Co3Ir4Al [P4/mmm] / r2SCAN meta-GGA / largest atomic moment 2.16 μB / magnetisation 0.42 T / size of the spin polarisation at Fermi level 8 %